{"compound": "HfMoFe2Sb2", "space_group": "R3m", "system": "(11-20) surface, 8.4 Å film", "method": "DFT (PBEsol)", "remark": "doubtful", "surface energy γ [J/m2]": 2.08}
{"compound": "CoPd", "space_group": "P-6m2", "system": "(11-20) surface, 6.6 Å film", "method": "DFT (PBEsol)", "surface energy γ [J/m2]": 2.13}
{"compound": "tetragonal CrB", "system": "(110) surface plane, 6.1 Å film", "method": "DFT (PBEsol)", "remark": "doubtful", "surface energy γ [J/m2]": 3.32}
{"compound": "TiGaSb", "space_group": "Fdd2", "system": "(100) surface, 3.9 Å film", "method": "DFT (PBEsol)", "surface energy γ [J/m2]": 1.25}
{"compound": "Ru3Ni", "space_group": "Pmmm", "system": "(110) surface plane, 6.5 Å film", "method": "DFT (PBEsol)", "surface energy γ [J/m2]": 2.49}
{"compound": "ZnGeN2", "space_group": "R3m", "system": "(11-20) surface plane, 8.1 Å film", "method": "DFT (PBE)", "surface energy γ [J/m2]": 1.13}
{"compound": "Mg2CdO3", "space_group": "P-3m1", "system": "(10-10) surface plane, 10.8 Å film", "method": "PBE+D3", "remark": "doubtful: it includes the strain energy of another functional's geometry", "surface energy γ [J/m2]": 2.53}
{"compound": "orthorhombic Mo2C", "system": "(010) surface plane, 12.1 Å film", "method": "DFT (PBEsol)", "remark": "doubtful: it includes the strain energy of another functional's geometry", "surface energy γ [J/m2]": 3.43}
{"compound": "zinc-blende GaSb", "space_group": "F-43m", "system": "(110) surface, 8.8 Å film", "method": "PW91", "remark": "doubtful: it includes the strain energy of another functional's geometry", "surface energy γ [J/m2]": 0.47}
{"compound": "half-Heusler LiInSn", "system": "(110) surface plane, 11.8 Å film", "method": "DFT (PBE)", "remark": "doubtful: it includes the strain energy of another functional's geometry", "surface energy γ [J/m2]": 0.51}
{"compound": "LaY3O6", "space_group": "Cm", "system": "(010) surface plane, 5.5 Å film", "method": "DFT (PBEsol)", "surface energy γ [J/m2]": 1.45}
{"compound": "Cu3Au-type TiPt3", "system": "(111) surface plane, 6.8 Å film", "method": "r2SCAN meta-GGA", "surface energy γ [J/m2]": 1.99}
{"compound": "Ag3O4", "space_group": "P2_1/c", "system": "(010) surface plane, 9.3 Å film", "method": "MACE-MPA-0 (machine-learned potential)", "surface energy γ [J/m2]": 0.74}
{"compound": "Sn2SeTe", "space_group": "R-3m", "system": "(11-20) surface plane, 4.3 Å film", "method": "DFT (PBEsol)", "surface energy γ [J/m2]": 0.26}
{"compound": "LiNbO3", "space_group": "C2/c", "system": "(001) surface, 9.8 Å film", "method": "SevenNet-0 (machine-learned potential)", "surface energy γ [J/m2]": 1.69}
{"compound": "Th2S3-type Ti2O3", "space_group": "Pnma", "system": "(001) surface, 8.2 Å film", "method": "DFT (PBEsol)", "remark": "doubtful: it includes the strain energy of another functional's geometry", "surface energy γ [J/m2]": 2.00}
{"compound": "MgZnPI", "space_group": "P3m1", "system": "(11-20) surface, 8.5 Å film", "method": "optB88-vdW", "remark": "doubtful: it includes the strain energy of another functional's geometry", "surface energy γ [J/m2]": 0.48}
{"compound": "Cu4Al3", "space_group": "R-3m", "system": "(11-20) surface plane, 4.0 Å film", "method": "MACE-MPA-0 (machine-learned potential)", "surface energy γ [J/m2]": 1.15}
{"compound": "SiO2", "space_group": "P2_1", "system": "(100) surface plane, 13.1 Å film", "method": "DFT (PBE)", "remark": "doubtful: it includes the strain energy of another functional's geometry", "surface energy γ [J/m2]": 1.75, "expt.": "SiO2 (phase not stated): mean surface energy 0.287 J/m²"}
{"compound": "In2AlAs2Sb", "space_group": "Imm2", "system": "(100) surface plane, 6.4 Å film", "method": "r2SCAN meta-GGA", "surface energy γ [J/m2]": 0.61}
{"compound": "gupeiite (Fe3Si)", "system": "(110) surface plane, 5.9 Å film", "method": "DFT (PBEsol)", "surface energy γ [J/m2]": 2.59}
{"compound": "Al2GaNP2", "space_group": "P3m1", "system": "(11-20) surface plane, 5.5 Å film", "method": "PBE+D4", "remark": "doubtful: it includes the strain energy of another functional's geometry", "surface energy γ [J/m2]": 1.02}
{"compound": "E-phase TiNiSi", "system": "(001) surface plane, 7.0 Å film", "method": "DFT-LDA", "remark": "doubtful: it includes the strain energy of another functional's geometry", "surface energy γ [J/m2]": 3.08}
{"compound": "Ca2NH", "space_group": "P-3m1", "system": "(11-20) surface, 3.5 Å film", "method": "MACE-MPA-0 (machine-learned potential)", "surface energy γ [J/m2]": 0.65}
{"compound": "Sc3InN4", "space_group": "C2/m", "system": "(010) surface plane, 8.1 Å film", "method": "optB88-vdW", "remark": "doubtful: it includes the strain energy of another functional's geometry", "surface energy γ [J/m2]": 2.71}
{"compound": "AgCuAl", "space_group": "C2/m", "system": "(100) surface, 6.6 Å film", "method": "PET-OMat-S (machine-learned potential)", "surface energy γ [J/m2]": 1.10}
{"compound": "cotunnite-type PbF2", "system": "(010) surface plane, 9.6 Å film", "method": "RPBE", "remark": "doubtful: it includes the strain energy of another functional's geometry", "surface energy γ [J/m2]": 0.16}
{"compound": "HfNiGeSi", "space_group": "Pmn2_1", "system": "(100) surface plane, 3.9 Å film", "method": "DFT (PBEsol)", "surface energy γ [J/m2]": 1.48}
{"compound": "TaPtAl2", "space_group": "Pmc2_1", "system": "(010) surface plane, 17.0 Å film", "method": "r2SCAN meta-GGA", "remark": "doubtful: it includes the strain energy of another functional's geometry", "surface energy γ [J/m2]": 2.39}
{"compound": "HgZn2S2Se", "space_group": "Imm2", "system": "(100) surface plane, 5.9 Å film", "method": "PBE+D4", "remark": "doubtful: it includes the strain energy of another functional's geometry", "surface energy γ [J/m2]": 0.52}
{"compound": "C14 ScOs2", "system": "(10-10) surface plane, 4.5 Å film", "method": "r2SCAN meta-GGA", "surface energy γ [J/m2]": 2.64}
{"compound": "YScInN3", "space_group": "I4mm", "system": "(110) surface plane, 7.1 Å film", "method": "DFT (PBE)", "surface energy γ [J/m2]": 0.84}